## Mo(PF3)6 adsorbed on Mo(110) with a precoverage of 6.8 NH nm⁻², 1.75 nm² cell
rev-vdW-DF2 results
q_ads (Bader): -0.09 e
work function change upon adsorption, ΔΦ: 0.05 eV
highest harmonic vibrational frequency of the adsorbate: 907 cm⁻¹